Calculated properties

Si(CH3)2F–OSiH3 + HF (aqueous Si–O cleavage, low-k organosilicate cluster model), 3 further explicit waters, etchant at 1 mol/L, associative path; DLPNO-CCSD(T)/CBS//B3LYP-D4 plus ωB97M-V/SMD solvation (remark: this method missed its lab check); ΔG‡(25 °C, largest rise from reactants or any earlier minimum): 80.1 kJ mol⁻¹; log10 of the Eyring rate constant per bond (s⁻¹) at 25 °C and 1 M etchant: -1.2
a-InZnO (In:Zn = 1:5), O atom (bonded to 1 In and 3 Zn; 3.04 Å from the defect) at an O vacancy holding one H (charge -1; as H on metal; the missing O was bonded to 1 In and 3 Zn; nearest metals Zn at 1.8 Å, Zn at 2.2 Å, In at 2.3 Å, Zn at 2.5 Å and Zn at 3.1 Å); r²SCAN (remark: not checked against measurements; a learned potential made the glass; it may ionize in a larger cell; metals trap two of the electrons, and in HSE06 such forms are almost never as stable as charge +1; without the cell's charged background, about 0.2 eV higher per unit of positive charge; with the core hole its sign may differ); O 1s binding energy shift without final-state effects, relative to the O average in the defect-free film: 0.07 eV; O 1s BE shift (initial state only, same atom, defective minus pristine): -0.17 eV
oxygen vacancy near the a-Al2O3/a-In3GaZn2O8 interface, 1.7 Å into the amorphous In3GaZn2O8 from interface 2, total charge 0, reaction: the O vacancy + H2 → 2 H on its cations; HISS (remark: one path at one site in one model; an end point may not be fully relaxed; not checked against measurements); formation energy of the initial state from the neutral site and gas-phase H2: 0.56 eV; relative energy of the transition state (zero: separated neutral site and H2 gas molecule): 1.59 eV; E_FS relative to neutral site + H2(g): 0.32 eV
the gas-phase ligand exchange In(CH3)3 + BCl3 → In(CH3)2Cl + BCl2CH3; ωB97M-V//ωB97X-D3(BJ) (remark: not checked against measurements); singlet TS enthalpy relative to isolated reactants (T = 298 K): 15.5 kJ mol⁻¹
vacuum-separated HfO2 (011) slab containing 8 cation planes and constructed from the non-centrosymmetric orthorhombic structure (space group Pca2_1), polar axis c, with 1 × (O replaced by NH) on each face per 37 Å² cell; HSE06 on r²SCAN+rVV10 geometries (remark: not checked against measurements; it may have no barrier to the lower form; sensitive to the arrangement of H; only metastable); electron potential energy in vacuum outside the positive polar surface minus that outside the negative one: -1.37 eV
amorphous mixed oxide of indium, gallium and zinc in the atomic proportions 5:1:3, O atom (bonded to 3 In and 1 Zn; 3.33 Å from the defect) at an O vacancy (charge +2; the missing O was bonded to 2 In and 1 Zn; nearest metals Zn at 2.2 Å, In at 2.3 Å, In at 2.7 Å, Zn at 3.2 Å and In at 3.3 Å); r²SCAN (remark: such values missed their lab check; a learned potential made the glass); ¹⁷O quadrupole coupling constant (C_Q): 3.38 MHz; quadrupolar asymmetry parameter η_Q: 0.73
atomic nitrogen adsorbed on the clean (0001) facet of Ti, coverage 0.84 per nm²; r²SCAN+rVV10 (remark: the slab's magnetism is unchecked; the slab's magnetism is probably much exaggerated); substrate deformation energy E_def,sub: 0.16 eV; ΔE_int of the deformed adsorbate and slab: -7.97 eV; non-local van der Waals contribution to the adsorption energy: -0.09 eV; zero-point energy change upon adsorption (ΔZPE): 0.09 eV; ω_max of the adsorbate (harmonic): 601 cm^-1
isolated neutral Cl–Ar diatomic system, lowest electronic state found, relative to the separate atoms; scalar-relativistic CCSD(T) (remark: not checked against measurements); interaction energy ΔE_int at 3 Å: 0.014 eV
the reaction Ta(CH3)* + H* → Ta* + CH4* on Al-terminated Al3Ta(110); r²SCAN+rVV10//rev-vdW-DF2 (remark: this method puts whole depositions too far uphill); reaction energy for separately adsorbed reactants and products: 0.06 eV
Cl-for-Si substitution at the Σ11 (113)[1-10] symmetric tilt grain boundary in cubic fluorite-type CoSi2, one solute atom per 0.94 nm²; RPBE (remark: not checked against measurements; the fracture surfaces are metastable); Rice-Wang ΔW_sep per solute, most favorable free-surface site on either side of the fracture (< 0 embrittling): -3.35 eV
amorphous WO3 with 4.1 OH per nm² (a model of tungsten's native oxide), reaction Mo(NtBu)2(NMe2)2 → Mo(NtBu)2(NMe2)* + NMe2* (Mo(NtBu)2(NMe2)2 = bis(tert-butylimido)bis(dimethylamido)molybdenum), 1.46 nm² cell, gas at 10 Pa; transition-state theory on rev-vdW-DF2//r²SCAN+rVV10 (remark: this method missed its lab check on sticking probabilities; a lower path may exist; one patch of a glass that a learned potential made; with estimated vibrations); log10(k/s⁻¹) from the adsorbed state at 250 °C: 9.7
Hf(MeCp)2Me(OMe) adsorbed on bare Cu2O(111), coverage 0.81 per nm², intact; r²SCAN+rVV10 (remark: at best metastable, as a reacted form is lower in r2SCAN+rVV10); substrate deformation energy E_def,sub: 0.96 eV; adsorbate deformation energy: 2.27 eV; ΔE_int of the deformed adsorbate and slab: -5.38 eV; non-local van der Waals contribution to the adsorption energy: -1.08 eV
gas-phase dissociative electron attachment e⁻ + SiEt4 → SiEt3⁻ + C2H5; ωB97M-V//ωB97X-D3(BJ) (remark: not checked against measurements); thermodynamic energy threshold E_thr at 0 K: 2.78 eV
low quartz (silica), Re incorporated on the Si sublattice, net spin 2 μB at charge +1 and 1 μB at charge 0; DD-r²SCAN (remark: such values missed their lab check); photon energy of vertical emission on electron capture at charge +1, if radiative: 3.54 eV; E_abs for electron photoemission to the conduction band from q = 0 (vertical): 6.55 eV; E_em^vert (h⁺ capture, initial q = 0): 4.03 eV; vertical hole photoionization energy of the defect in charge state +1: 7.04 eV
OH-functionalized 4H-SiC(0001) with one group on each top-layer Si atom, reaction O-H* + RuO4 → O-RuO3(OH)*, 0.98 nm² cell, gas at 10 Pa; transition-state theory on r²SCAN+rVV10 (remark: this method missed its lab check on sticking probabilities; a higher saddle may lie on the way; an electron probably moves on adsorption; on the hexagonally stacked one of this polytype's two terraces; the path was followed in a higher electronic state; the product can fall back, so it assumes a further step that takes 1 s); log10 of the site-normalised net rate (s⁻¹) at 150 °C, parallel reactions not considered: -22.0; log10 of the site-normalised net rate (s⁻¹) at 250 °C, parallel reactions not considered: -20.2; log10 of the site-normalised net rate (s⁻¹) at 350 °C, parallel reactions not considered: -19.0; log10 of the site-normalised net rate (s⁻¹) at 450 °C, parallel reactions not considered: -18.1
loss of one H atom from adsorbed CHOH to the N/Ti-terminated TiN(100) surface, leaving COH* and H*; rev-vdW-DF2 (remark: this method missed its lab check); activation energy from the adsorbed reactant: 1.25 eV
aqueous-phase reaction between HF and SiH(OSiH3)3 forming SiHF(OSiH3)2 and SiH3(OH), undissociated molecules at 1 mol/L in pure water, no explicit solvent; r²SCAN-D4/SMD//B3LYP-D4 (remark: checked against only a few measurements; the continuum hydrates HF too weakly); free energy of reaction ΔG_r (T = 25 °C): -30.1 kJ mol⁻¹
gas-phase dissociation Hf(OiPr)2 → Hf(OiPr) + OiPr; B2GP-PLYP-D3(BJ)//ωB97X-D3(BJ) (remark: not checked against measurements); 0 K bond dissociation energy: 5.40 eV
the reaction Si(CH3)(N(C(CH3)(NCH3))(CH3))* → Me-amd* + SiCH3* on Ru(0001), Me-amd: N,N'-dimethylacetamidinate; r²SCAN+rVV10//rev-vdW-DF2 (remark: the same calculation in rev-vdW-DF2 missed its lab check); activation energy from the adsorbed reactant: 0.31 eV
PdMg3 (P63/mmc); r²SCAN; length of lattice vector a: 4.631 angstrom; unit-cell parameter c: 8.347 angstrom
gas-phase reaction AsMe2(vinyl) → AsMe2 + vinyl; ωB97M(2)//PBE0-D3(BJ) (remark: not checked against measurements); bond-breaking enthalpy at 298 K: 316.5 kJ mol⁻¹
the gas-phase dissociative ionization e⁻ + PMe2(iPr) → PMe2 + iPr⁺ + 2 e⁻; CCSD(T)//ωB97X-D3(BJ) (remark: not checked against measurements); thermodynamic energy threshold E_thr at 0 K: 10.37 eV
N occupying the oxygen site in amorphous 2:2:1 In-Ga-Zn oxide, at an O site originally bonded to Ga at 1.85 Å, Ga at 1.86 Å, In at 2.25 Å; r²SCAN (remark: a learned potential made the glass; not checked against measurements, and a related check on crystals missed; the RPA puts such levels lower in energy; one site in one model); E_CBM - E(+/−): 0.68 eV
Zn,Mo-codoped polar orthorhombic ZrO2 (Pca2₁) with 3.12% Zn and 3.12% Mo on the cation sites, stress-free, one quasi-random Zr30ZnMoO64 cell, single domain, axis 1 the long one and 3 along the polarization as counted from fluorite; r²SCAN+rVV10; clamped-ion piezoelectric constant e33: 0.66 C m⁻²; ion-relaxation contribution to e33: -2.59 C m⁻²; frozen-ion elastic constant C33: 423 GPa
F atom elimination from gaseous CF3CF=CHF upon electron capture to leave the CHFCFCF2⁻ anion, parent molecule: (Z)-1,2,3,3,3-pentafluoropropene; r²SCAN-D4//ωB97X-D3(BJ) (remark: not checked against measurements); thermodynamic energy threshold E_thr at 0 K: 3.69 eV
electron-impact ion-pair formation from gas-phase CaF2 giving CaF⁺ and F⁻; B2GP-PLYP-D3(BJ)//ωB97X-D3(BJ) (remark: not checked against measurements); thermodynamic energy threshold E_thr at 0 K: 8.45 eV
free-standing (-111) slab of monoclinic (P21/c) HfO2 with 6 cation layers, bare, doped with 2 Lu for Hf and 1 O vacancy per 44 Å² cell, dopants in the second cation layer; one-shot HSE06 on r²SCAN+rVV10 orbitals and geometries (remark: not checked against measurements); solution energy (taking up bixbyite Lu2O3 and giving off monoclinic HfO2): 0.540 eV per Lu
otherwise H-terminated AlN(0001)-(2×2) with N adatoms, reaction Cl* + H* → HCl(g) (recombinative desorption) at an adatom and the nearest rest atom (N-H and Al-Cl), 1.00 nm² cell; ωB97M-V//r²SCAN+rVV10 (remark: r2SCAN+rVV10 missed its lab check on barriers; no saddle was found); activation energy: 5.03 eV
InMe3 adsorbed on β-Si3N4(0001) with 6.0 NH2 and 6.0 NH per nm², coverage 0.67 per nm², intact; RPA@PBEsol//r²SCAN+rVV10 (remark: not checked against measurements); adsorption energy E_ads (negative = exothermic): -0.88 eV
amorphous mixed oxide of indium, gallium and zinc in the atomic proportions 3:1:2, In atom (with a share of the trapped electrons; neighbours O at 2.15, 2.20, 2.24, 2.25 and 2.27 Å; nearest metal In at 3.13 Å; 1.78 Å from the defect) at an O vacancy (charge 0; the missing O was bonded to 3 In; nearest metals In at 1.8 Å, In at 1.8 Å, In at 2.1 Å, Ga at 3.6 Å and Zn at 3.7 Å); r²SCAN (remark: not checked against measurements; a learned potential made the glass; with the core hole its sign may differ); In 1s binding energy shift without final-state effects, relative to the In average in the defect-free film: 0.46 eV; In 1s BE shift (initial state only, same atom, defective minus pristine): 0.68 eV
H interstitial near the SiO2/Si(001) interface (model 3), 8.3 Å into the Si from interface 1, bonded to 2 Si at charge +1, bonded to 1 Si at charge -1; TASK (remark: one site in one model; a metastable level in HSE06; the same calculation in HSE06 missed its lab check); trap energy E_T − E_V for the +1/0 transition, referenced to the Si valence band: 0.65 eV; trap energy E_T − E_V for the 0/-1 transition, referenced to the Si valence band: 0.56 eV
an O vacancy with added H near the interface of amorphous HfO2 on amorphous InGaZn4O7, 0.9 Å into the amorphous InGaZn4O7 from interface 2; HISS (remark: one site in one model; the passivant doesn't stay bonded at the defect; includes a wider rearrangement of the stack; not checked against measurements); binding energy of H relative to a free H atom (positive if bound), charge state +1 before and after binding: 3.92 eV; binding energy E_b referenced to an isolated H atom, positive for a bound state, for the Fermi level at the conduction band minimum of amorphous InGaZn4O7: 2.73 eV